When tetragonal Mg2BaAs2 [No. 139] is calculated with PBEsol, the formation energy is -0.93 eV/atom.

We ran LMBJ on rhombohedral YCdAsSe [No. 160] and found that its hole mass (harmonic mean over directions) is 1.721 m_e.